First-principles data

monoclinic zirconium tin platinum sulfide (ZrSnPtS6) (space group Cm, No. 8), 2D form, 1-layer slab
functional: MS-B86bl
computed energy band gap: 1.52 eV

tetragonal Mo8Ru intermetallic (space group I4/mmm, No. 139), (110) face, 19.8 Å thick film
functional: PBEsol
computed energy band gap: 0.00 eV

orthorhombic GaSI (space group Pmn21, No. 31)
functional: HSE06+D3(BJ)
computed energy band gap: 2.02 eV

tetragonal Y3Co2Zn intermetallic (space group P4/mmm, No. 123), (110) face, 4.7 Å thick film
functional: mBEEF
computed energy band gap: 0.00 eV

monoclinic Sn2Sr4SbP3 (space group Cm, No. 8)
functional: TASK
computed energy band gap: 0.98 eV

orthorhombic WNbSSe3 (space group Pmn21, No. 31), 2D form, 2-layer stack
functional: r2SCAN
computed energy band gap: 0.00 eV

Zr3O (space group P6322)
functional: r2SCAN
computed energy band gap: 0.00 eV

monoclinic NbInO4
functional: HSE06
computed energy band gap: 4.87 eV